Computed values

With r2SCAN meta-GGA, we obtain for a (1 1 0) slab of chalcopyrite cadmium silicon diarsenide (4.2 Å thick film) (remark: doubtful: it includes the strain energy of another functional's geometry) a surface energy of 0.5 J/m2.
With DFT (PBE), we obtain for a (1 1 0) slab of PdCoFe2 (space group P4/mmm) (7.8 Å thick film) a surface energy of 2.0 J/m2.
With PET-OMAD-S (machine-learned potential), we obtain for a (1 1 0) slab of half-Heusler PdScSb (6.7 Å thick film) a surface energy of 1.3 J/m2.
With PW91, we obtain for a (0001) slab of beta-trisilicon tetranitride (7.3 Å thick film) (remark: doubtful: it includes the strain energy of another functional's geometry) a surface energy of 2.7 J/m2. In experiments on Si3N4 (phase not stated), the mean surface energy is 1.8 J/m² (clean powder).
Calculations on a (1 1 0) slab of half-Heusler FeVSb (4.1 Å thick film) with DFT (PBE) (remark: doubtful) yield a surface energy of 1.7 J/m2.
Calculations on the (11-20) surface of CoAl2 (space group P-3m1) (5.5 Å film) with DFT (PBEsol) yield a surface energy of 1.8 J/m2.
Calculations on a (11-20) slab of hexagonal close-packed metallic rhodium (8.2 Å thick film) with rev-vdW-DF2 (remark: doubtful: it includes the strain energy of another functional's geometry) yield a surface energy of 2.8 J/m2.
Calculations on a (1 0 0) slab of BiSi2TaO8 (space group I-4m2) (10.3 Å thick film) with MACE-MPA-0 (machine-learned potential) yield a surface energy of 0.4 J/m2.
With DFT (PBEsol), we obtain for a (0 1 0) slab of AlSc2YN4 (space group Cm) (6.3 Å thick film) a surface energy of 2.3 J/m2.
With PBE+D3, we obtain for a (11-20) slab of CaSr2F6 (space group P-3m1) (3.9 Å thick film) a surface energy of 0.7 J/m2.
With DFT (PBE), we obtain for a (11-20) slab of NbTaN2 (space group P-6m2) (8.8 Å thick film) (remark: doubtful: it includes the strain energy of another functional's geometry) a surface energy of 3.2 J/m2.
Calculations on a (0 1 0) slab of TiSiN2O (space group Cc) (8.7 Å thick film) with DFT-LDA (remark: doubtful: it includes the strain energy of another functional's geometry) yield a surface energy of 1.7 J/m2.